{"formula": "[Ga(C6H5O7)(H2O)3] in water", "case": "octahedral, singlet, ligand bound by 1 alcohol O and 2 carboxyl O, protonated at carboxyl O; ligand, in any protonation state: citrate", "xc": "ωB97M-V/SMD//B3LYP-D4 with no outer waters", "Wiberg bond order from Ga to the ligand's alcohol O": 0.50, "lowest Wiberg bond order from Ga to the ligand's carboxyl O": 0.43, "highest Wiberg bond order from Ga to the ligand's carboxyl O": 0.46, "lowest Wiberg bond order from Ga to water": 0.35, "highest Wiberg bond order from Ga to water": 0.37}